[HSE06] ZrSiO4 (I41/amd): calculated band gap = 6.49 eV [experiment: band gap 6.5 eV (body-centred tetragonal, approximate experimental value)]
[HSE06] mercury lead phosphide HgPbP14 (No. 62): calculated band gap = 2.03 eV